Calculated properties

Crystal	Symmetry	System	Functional	Remark	Result
trigonal Se	P3121	interstitial Cu	DD-RSH-CAM	-	(+1/0) charge transition level above the VBM 1.16 eV; (+1/0) charge transition level below the CBM 0.46 eV; (0/-1) charge transition level above the VBM 1.33 eV; (0/-1) charge transition level below the CBM 0.29 eV; (-1/-2) charge transition level above the VBM 1.58 eV; (-1/-2) charge transition level below the CBM 0.05 eV
β-trisilicon tetranitride	-	O interstitial neighboring a C-for-Si substitution (O_i–C_Si)	HSE06	C_Si–O_i can rearrange into a lower defect	metastable (-1/-2) charge transition level above the VBM 2.19 eV; metastable (-1/-2) charge transition level below the CBM 3.58 eV; metastable (-2/-3) charge transition level above the VBM 5.60 eV; metastable (-2/-3) charge transition level below the CBM 0.17 eV